Simulation summary

At the DFT (PBE) level, TiCr6Sn6 (space group Cmmm) shows a formation energy per atom of 0.2 eV atom⁻¹.

At the DFT-LDA level, ZnLaScO4 (space group I4mm) shows a formation energy per atom of -2.8 eV atom⁻¹.

According to r2SCAN meta-GGA, AgCu2Ga (space group F-43m) (remark: doubtful: it includes the strain energy of another functional's geometry) has a formation energy per atom of 0.0 eV atom⁻¹.

According to SCAN, AgCrSSe (space group R3m) (remark: doubtful: it includes the strain energy of another functional's geometry) has a formation energy per atom of -0.7 eV atom⁻¹.

At the r2SCAN meta-GGA level, ordered Al0.125In0.125Ga0.75Sb0.75As0.25 (space group Imm2) shows a formation energy per atom of -0.2 eV atom⁻¹.

At the DFT (PBEsol) level, In2BiF (space group P4/nmm) shows a formation energy per atom of -0.8 eV atom⁻¹.

At the WC level, Li2CrSe2 (space group P-4m2) shows a formation energy per atom of -0.8 eV atom⁻¹.

As measured, AlN (P63mc) has a formation enthalpy of -318 kJ/mol, or -1.648 eV/atom (298.15 K). According to MACE-MPA-0 (machine-learned potential), wurtzite AlN (space group P63mc) has a formation energy per atom of -1.5 eV atom⁻¹.

At the SevenNet-0 (machine-learned potential) level, ordered Sc0.6In0.2Ga0.2N (space group R3m) shows a formation energy per atom of -1.1 eV atom⁻¹.

In the lab, PbS (Fm-3m) shows a formation enthalpy of -100.4 kJ/mol (298 K). According to PET-MAD-S 1.6 (machine-learned potential), galena (lead(II) sulfide) (started as R3m) has a formation energy per atom of -0.7 eV atom⁻¹.

According to optB86b-vdW, SnPbTe2 (space group R-3m) (remark: doubtful: it includes the strain energy of another functional's geometry) has a formation energy per atom of -0.4 eV atom⁻¹.

According to r2SCAN meta-GGA, V6CuNi (space group Pm-3) (remark: doubtful: it includes the strain energy of another functional's geometry) has a formation energy per atom of -0.1 eV atom⁻¹.

According to SevenNet-l3i5 (machine-learned potential), MgZn4O5 (space group R-3m) has a formation energy per atom of -1.6 eV atom⁻¹.

At the SevenNet-l3i5 (machine-learned potential) level, Co2PtNiP2 (space group P-62m) shows a formation energy per atom of -0.4 eV atom⁻¹.

According to PET-OMat-S (machine-learned potential), Hf2Zr2TiN5 (space group Immm) has a formation energy per atom of -1.8 eV atom⁻¹.

At the DFT (PBEsol) level, HgZn5S6 (space group P3m1) shows a formation energy per atom of -0.7 eV atom⁻¹.

At the PET-OMat-S (machine-learned potential) level, Ti3C2Cr (space group P63/mmc) shows a formation energy per atom of -0.5 eV atom⁻¹.

According to DFT (PBEsol), Ta2B (space group P-3m1) has a formation energy per atom of -0.4 eV atom⁻¹.

According to r2SCAN meta-GGA, Hf2Ti2NbN5 (space group Cm) (remark: doubtful: it includes the strain energy of another functional's geometry) has a formation energy per atom of -1.8 eV atom⁻¹.

According to DFT (PBE), PtPd2NiSi2 (space group P3m1) (remark: doubtful: it includes the strain energy of another functional's geometry) has a formation energy per atom of -0.5 eV atom⁻¹.

According to DFT (PBEsol), AgHg2N (space group P4/mmm) has a formation energy per atom of 0.8 eV atom⁻¹.

According to PW91, SrGeS3 (space group R32) (remark: doubtful: it includes the strain energy of another functional's geometry) has a formation energy per atom of -0.9 eV atom⁻¹.

According to r2SCAN meta-GGA, ordered Hf0.5Zr0.5N (space group P4/mmm) (remark: doubtful: it includes the strain energy of another functional's geometry) has a formation energy per atom of -2.0 eV atom⁻¹.

According to PET-MAD-S 1.6 (machine-learned potential), ordered PbSe0.5Te0.5 (space group P3m1) has a formation energy per atom of -0.4 eV atom⁻¹.